Calculated properties

| Compound | Case | Theory | Remark | Fermi level position above the In0.5Ga0.5As VBM where the stable charge state changes between 0 and -1 [eV] |
|---|---|---|---|---|
| N on As's site with added H near the interface of Al2O3 on As-terminated In0.5Ga0.5As(001) | 3.8 Å into the In0.5Ga0.5As from its upper (001) interface with Al2O3, arsenic-terminated (interface 1) | TASK | one site in one model; a metastable level in HSE06; includes a wider rearrangement of the stack; the same calculation in HSE06 missed its lab check | 0.73 |